Simulation summary

At the DFT-PBE level, As₂Ga₂InSb in P3m1, trigonal shows a volume of 27.9 Å³/atom.

According to HSE06@PBE, ordered Ge₀.₅Si₀.₅O₂ in P2/c, monoclinic (+1% biaxial strain in the (001) plane) has a computed band gap of 4.57 eV.